Cr3Pt2Pd5 in P4/mmm was studied in optPBE-vdW, where its magnetization M equals 0.21 μB/atom.

Au4Ga3Sb3 in P3m1 was studied in PET-OMAD-S (machine-learned potential), where its compression modulus equals 84 GPa.